Benchmark for rock-salt TiN (Fm-3m)

Cohesive energy
- calculated, r²SCAN: 6.68 eV/atom
- calculated, the RPA on formation and cohesion (on PBEsol's orbitals): 6.33 eV/atom
- calculated, r²SCAN+rVV10: 6.88 eV/atom
- calculated, the RPA on formation and cohesion (on PBE's orbitals): 6.36 eV/atom
- calculated, the RPA on formation and cohesion (on r²SCAN's orbitals): 6.45 eV/atom
- calculated, RPA, on the r²SCAN structure: 6.45 eV/atom
- calculated, GGA-PBE: 7 eV/atom
- expt.: 6.62 eV per atom (NaCl type)
- expt.: 6.7 eV per atom (rock-salt)
- expt.: 6.63 eV per atom (cubic, atomization energy from thermochemical data at 298 K)
- expt.: 305 kcal/mol, or 6.61 eV per atom

Longitudinal speed of sound
- calculated, SCAN: 10.3 km/s
- calculated, GGA-PBE: 9.924 km/s
- calculated, revPBE+D3: 10.2 km/s
- calculated, BEEF-vdW: 9.86 km/s
- calculated, PET-OMAD-S (machine-learned potential): 9.546 km/s
- calculated, revTPSS: 10.1 km/s
- calculated, RPBE+SOC: 9.735 km/s
- calculated, r²SCAN+rVV10: 10.28 km/s
- calculated, r²SCAN+D4: 10.3 km/s
- calculated, LDA: 10.37 km/s
- calculated, CHGNet 0.3.0 (machine-learned potential): 8.08 km/s
- calculated, GGA-PBEsol: 10.15 km/s
- calculated, r²SCAN: 10.22 km/s
- calculated, revPBE: 9.819 km/s
- expt.: 9.4 km/s (Brillouin scattering)

Lattice thermal conductivity at 300 K
- calculated, r²SCAN: 90 W/(m K)
- expt.: 29 W/(m K) (thermal conductivity, cubic, 298 K)
- expt.: 30 W/(m K) (thermal conductivity, 298 K, typical recommended value)